Computed values

We ran LDA on the (110) surface of wolframite-type ScTaO4 (P2/c) (3.7 Å film) (remark: doubtful: it includes the strain energy of another functional's geometry) and found that its specific surface energy is 1.40 J/m^2.

When the (100) surface of In1 Ir2 Zr1 (I4/mmm) (6.4 Å film) is calculated with vdW-DF-C09 (remark: doubtful: it includes the strain energy of another functional's geometry), the specific surface energy is 2.45 J/m^2.

When the (11-20) surface of CoPtNiAl (R3m) (5.4 Å film) is calculated with MACE-MPA-0 (machine-learned potential), the specific surface energy is 1.66 J/m^2.

When the (100) surface of Ni4 Pt5 (C2/m) (8.0 Å film) is calculated with GGA-PBEsol, the specific surface energy is 2.29 J/m^2.

When the (001) surface of SrRh2As2 (P21/c) (4.2 Å film) is calculated with GGA-PBEsol, the specific surface energy is 1.06 J/m^2.

We ran SevenNet-0 (machine-learned potential) on the (001) surface of Al1 Cu5 Ni6 (Immm) (5.3 Å film) and found that its specific surface energy is 1.77 J/m^2.

We ran r²SCAN on the (100) surface of Ag2 Pt1 Y1 (I4/mmm) (4.0 Å film) and found that its specific surface energy is 1.33 J/m^2.

When the (100) surface of Ga1 Ni3 Pt4 (I4/mmm) (7.7 Å film) is calculated with r²SCAN (remark: doubtful), the specific surface energy is 2.06 J/m^2.

When the (110) surface of Al2 Au1 Sc3 (P4/mmm) (9.6 Å film) is calculated with HSE (remark: doubtful: it includes the strain energy of another functional's geometry), the specific surface energy is 1.35 J/m^2.

We ran BEEF-vdW on the (010) surface of C4 Hf1 Mo1 Nb2 (C2/m) (6.3 Å film) (remark: doubtful: it includes the strain energy of another functional's geometry) and found that its specific surface energy is 2.95 J/m^2.

We ran HSE on the (110) surface of Bi1 Sc3 Te2 (I4/mmm) (5.8 Å film) (remark: doubtful: it includes the strain energy of another functional's geometry) and found that its specific surface energy is 0.29 J/m^2.

We ran GGA-PBEsol on the (001) surface of Mo1 Si1 Ti1 (Pnma) (8.0 Å film) and found that its specific surface energy is 2.61 J/m^2.

We ran vdW-DF3-opt2 on the (010) surface of In3Ga2As4Sb (Cm) (6.4 Å film) (remark: doubtful: it includes the strain energy of another functional's geometry) and found that its specific surface energy is 0.62 J/m^2.

We ran HSE on the (11-20) surface of Ca1 Cl6 Sb1 Tl1 (P312) (3.5 Å film) and found that its specific surface energy is 0.19 J/m^2.

We ran SevenNet-0 (machine-learned potential) on the (001) surface of Ag1 F4 Mg1 (P2_1/c) (8.1 Å film) and found that its specific surface energy is 0.38 J/m^2.

When the (10-10) surface of Pt2 Ru1 Sc3 (P-3m1) (11.8 Å film) is calculated with GGA-PBEsol, the specific surface energy is 1.75 J/m^2.

When the (110) surface of Fe1 Rh2 Ti3 (P4/mmm) (8.2 Å film) is calculated with GGA-PBEsol, the specific surface energy is 2.32 J/m^2.

When the (11-20) surface of Ga5 Sr1 (P6/mmm) (4.6 Å film) is calculated with r2SCAN+SOC (remark: doubtful: it includes the strain energy of another functional's geometry), the specific surface energy is 0.60 J/m^2.

We ran r²SCAN on the (0001) surface of Co4 Fe1 (R-3m) (4.0 Å film) (remark: doubtful: it includes the strain energy of another functional's geometry) and found that its specific surface energy is 2.83 J/m^2.

When the (100) surface of Cd2 S1 Se1 (Pmmn) (5.8 Å film) is calculated with SevenNet-l3i5 (machine-learned potential), the specific surface energy is 0.62 J/m^2.

When the (001) surface of Ga12 Mg1 (Im-3) (11.6 Å film) is calculated with GGA-PBEsol, the specific surface energy is 0.62 J/m^2.

We ran r²SCAN on the (0001) surface of Mo2 Ta5 (R-3m) (13.0 Å film) and found that its specific surface energy is 3.47 J/m^2.

We ran PET-OMat-S (machine-learned potential) on the (110) surface of Mn3FeNi2 (P4/mmm) (4.0 Å film) and found that its specific surface energy is 1.98 J/m^2.

When the (10-10) surface of Al1 Ir1 Ta1 (P-62m) (12.8 Å film) is calculated with r²SCAN, the specific surface energy is 2.73 J/m^2.